Simulation summary

Within scalar-relativistic Hartree-Fock, an isolated pair of neutral O and Sr atoms (lowest electronic state found, relative to the separate atoms) (remark: not checked against measurements) is found to have an interatomic potential at 0.15 Å of 10083.0 eV, an interatomic potential at 0.2 Å of 5891.7 eV, an interatomic potential at 0.25 Å of 3787.2 eV, an interatomic potential at 0.3 Å of 2502.1 eV, an interatomic potential at 0.35 Å of 1706.9 eV and an interatomic potential at 0.4 Å of 1202.3 eV.
the surface reaction SiHI$_{3}$(ads) → SiI$_{3}$(ads) + H(ads) on C49-TiSi$_{2}$(021) with Si termination (lattice parameters a < c < b) was studied in harmonic transition-state theory on r2SCAN+rVV10//rev-vdW-DF2 (remark: the same calculation in rev-vdW-DF2 missed its lab check on barriers), where its log10 of the forward rate coefficient in s⁻¹ at 200 °C equals 12.2, its log10 of the forward rate coefficient in s⁻¹ at 300 °C equals 12.2, its log10 of the forward rate coefficient in s⁻¹ at 400 °C equals 12.3 and its log10 of the fraction of gas-phase collisions with the surface that lead to reaction at 300 °C equals -0.5.
interstitial O in non-crystalline In-Zn oxide of metal ratio In:Zn = 5:1 (at a site where it relaxes in charge state 0 to a peroxide ion, with O–In bonds of 2.19, 2.20 and 2.64 Å on one O and 2.13 and 2.29 Å on the other) was studied in r2SCAN (remark: a learned potential made the glass; not checked against measurements, and a related check on crystals missed; the RPA puts such levels lower in energy; one site in one model; includes a lasting rearrangement of the glass), where its trap depth E$_{c}$ − E$_{t}$ (2-/0) equals 0.06 eV.
Within HISS, osmium substituting for silicon (Os$_{Si}$) in 4H-SiC (Si site with quasi-cubic stacking, spin magnetic moments of 1 μB in the +1 charge state and 0 μB in the 0 charge state, with the 0 state in a metastable atomic configuration) (remark: this method missed its lab check) is found to have a trap level E$_{t}$ − E$_{v}$ (0/+) of 1.33 eV and a trap depth E$_{c}$ − E$_{t}$ (0/+) of 2.35 eV.
The reaction O-H* + Ru(cymene)(chd) → O-Ru(cymene)(chd·H)* (Ru(cymene)(chd) = (1,3-cyclohexadiene)(p-cymene)ruthenium) at a full inhibitor layer of (dimethylamino)trimethylsilane (bound by SiMe3(NMe2) + H* → SiC3H9* + C2H7N; 0.7 per nm²) on SiOCH model surface of methylated a-SiO$_{2}$ (2.8 Si-CH$_{3}$/nm², 1.4 OH/nm²) (cell footprint 1.45 nm²) was studied in optB88-vdW//r2SCAN+rVV10 (remark: not checked against measurements; from a constrained structure, not a true saddle; one patch of a glass that a learned potential made; the slab may have a lower form), where its transition-state energy referenced to the reactants at infinite separation equals 0.46 eV, its activation energy E$_{a}$ referenced to the adsorbed state equals 1.57 eV and its increase in TS energy caused by the inhibitor, relative to the uninhibited surface, each at its best site equals 0.74 eV.
Within r2SCAN+rVV10, HfCp(NMe2)3 adsorbed on bare monoclinic ZrO2(-111) (intact molecule, surface coverage 0.75 nm^-2) is found to have a distortion energy of the surface on adsorption of 1.55 eV, a deformation energy of the adsorbate of 3.54 eV, an adsorbate-slab interaction energy, excluding deformation energies of -7.77 eV and a nonlocal vdW term of the adsorption energy of -1.21 eV.
Y$_{3}$Cu$_{4}$Ge$_{4}$ in Immm, no. 71 (r2SCAN-relaxed structure, a < b < c) was studied in r2SCAN + SOC, where its average Fermi velocity equals 6.33 ×10⁵ m/s.
an unsupported (01$\bar{1}$2) slab of corundum-type α-Al$_{2}$O$_{3}$ (space group R$\bar{3}$c) containing 8 cation layers (indexed on a 4.8 × 4.8 × 13.0 Å cell, 2×2 cell, bare, doped with 1 Y for Al per 97 Å² cell, dopants in the outermost cation layer) was studied in PBEsol on r2SCAN+rVV10 geometries (remark: the same calculation in r2SCAN+rVV10 missed its lab check), where its energy change on moving Y from the middle of the film to this layer (negative if favorable) equals -2.249 eV per Y.
Within r2SCAN + harmonic transition-state theory, oxygen vacancy near the a-HfO$_{2}$/a-InGa$_{3}$Zn$_{2}$O$_{8}$ interface (0.7 Å into the amorphous InGa3Zn2O8 from interface 1, total charge 0, reaction: the O vacancy + H2 → 2 H on its cations) (remark: one path at one site in one model; an end point may not be fully relaxed; more than one step, with one saddle converged; only H's modes are counted; no tunnelling; not checked against measurements) is found to have a H/D KIE for the forward step at 125 °C of 3.5 and a H/D KIE for the forward step at 400 °C of 2.5.
the gas-phase reaction Hf(N(CH3)2)4 + SiH(NH2)3 → HfH(N(CH3)2)3 + Si(NH2)3(N(CH3)2) (second reactant: a molecular model of a hydride on nitride; surface modeled: silicon nitride) was studied in ωB97M-V//ωB97X-D3(BJ) (remark: not checked against measurements), where its Δ$_{r}$H(298 K) equals 19.9 kJ/mol, its Gibbs free energy change for the reaction at 100 °C and 1 bar equals 25.3 kJ/mol, its Gibbs free energy change for the reaction at 200 °C and 1 bar equals 25.8 kJ/mol, its Gibbs free energy change for the reaction at 300 °C and 1 bar equals 26.1 kJ/mol and its Gibbs free energy change for the reaction at 400 °C and 1 bar equals 26.3 kJ/mol.
Within rev-vdW-DF2, As-doped W(100) (one substitutional As in the topmost layer) (remark: this method missed its lab check on pure metals; metastable, as the impurity lies lower away from the site) is found to have an As-on-W defect formation energy E$_{f}$ (chemical potentials: gas-phase AsH$_{3}$ − 3/2 H$_{2}$ for As, elemental solid for W) of -2.65 eV and a segregation energy relative to the equivalent site 4.6 Å below the surface (negative if this site is favored) of -3.91 eV.
Within r2SCAN on r2SCAN+rVV10 geometries, the 180° DW on (10$\bar{1}$0) in wurtzite-type Al$_{0.417}$Ga$_{0.583}$N (zigzag-type IDB*, one random solid-solution snapshot, N = 216 sites) (remark: not checked against measurements) is found to have a γ$_{DW}$ of 304 mJ/m² and an average activation energy per unit wall area for moving a flat domain wall by one step of 563 mJ/m².